Calculated properties

| crystal | space group | system | functional | DOS within ~0.4 eV of EF [states/eV per atom] |
|---|---|---|---|---|
| Cr3Ge | Pm-3n | Ga substituting for Cr, 1 in 24 | GGA-PBEsol | 0.778 |
| ZrNb3C3 | R3m | neutral Zr vacancy, 28-atom cell | r²SCAN-L | 0.533 |